Simulation summary

formula	symmetry	functional	remark	result
Lu₂ScSn₃O₆	C2/m	DFT-LDA	-	density of states within about 0.4 eV of the Fermi energy 0.128 states/eV per atom
Sr₅EuMg₂Ag₄	I4/mmm	HISS	-	density of states within about 0.4 eV of the Fermi energy 0.686 states/eV per atom; electron spin polarization in an energy window around E_F 2.59 %; maximum local spin moment 7.085 μB
Eu₂PdPtGe₆	Amm2	r²SCAN	-	density of states within about 0.4 eV of the Fermi energy 0.981 states/eV per atom; electron spin polarization in an energy window around E_F 68.55 %; maximum local spin moment 6.845 μB
AuGeSb	P2₁3	WC	doubtful	density of states within about 0.4 eV of the Fermi energy 0.387 states/eV per atom